Calculated properties

Calculations on interstitial O at the interface between SiO₂ and Si₀.₅Ge₀.₅(001) strained to the Si lattice (Si₀.₅Ge₀.₅, 1.7 Å from interface 1, bonding to Si: 2 at charge 0, 3 at charge -2) with HSE06 (remark: one site in one model; shallow levels aren't counted) yield a charge state stable throughout the band gap of Si₀.₅Ge₀.₅ of 0.00 e.